Calculated properties

Within PET-OMat-S (machine-learned potential), ordered In0.5Ga0.5P (space group P3m1) is found to have a bulk modulus of 65 GPa.

LuTaO4 (space group Pmn21) (on the lattice of ScTaO4) was studied in DFT (LDA) (remark: doubtful: the result may have an error that comes from the set-up or the analysis), where its average electron effective mass equals 0.76 m_e.

CdIn2GeO6 (space group P-6m2) (at 10 GPa) was studied in DFT-r2SCAN, where its electronic DOS in a window of about ±0.2 eV centered on the Fermi energy equals 0.072 states/eV per atom.

FePb2TaO6 (space group Fm-3m) was studied in DFT-PBE (remark: not the ground state), where its ΔE_f equals -1.75 eV per atom.

Within DFT-PBEsol, copper monoxide (space group P63/mmc) (remark: doubtful) is found to have a unit-cell parameter c of 16.90 Å.

Within DFT-PBEsol, ordered Sn0.25Si0.75O2 (space group Cmmm) is found to have a mean atomic volume of 8.9 Å^3/atom.

Within PET-OMAD-S (machine-learned potential), NaYBi6 (space group P4/mmm) (uniaxial [001] strain of +0.75%) is found to have an E_strain of 0.106 meV atom⁻¹ and a uniaxial stress (tension positive) of 0.159 GPa.

Within DFT-PBE, ordered Sn0.5Si0.5O2 (space group P2) (-1% equibiaxial strain in (001)) is found to have a mean atomic volume of 15.3 Å^3/atom.

Within DFT (LDA), CdI2-type platinum(IV) selenide (remark: doubtful) is found to have an electronic DOS in a window of about ±0.2 eV centered on the Fermi energy of 0.245 states/eV per atom and a mean Fermi velocity ⟨v_F⟩ of 4.525 10⁵ m/s.

cubic indium mononitride (-1% equibiaxial strain in (001)) was studied in DFT (LDA), where its softest optical mode frequency at q = 0 (negative if unstable) equals 467.0 1/cm.

Within PW91, α-germanium(II) telluride (space group R3m) is found to have a softest optical mode frequency at q = 0 (negative if unstable) of 88.17 1/cm.

Within DFT-r2SCAN, NaLaHf2O6 (space group I-42m) (-1% equibiaxial strain in (110)) (remark: doubtful) is found to have an E_strain of 3.506 meV atom⁻¹.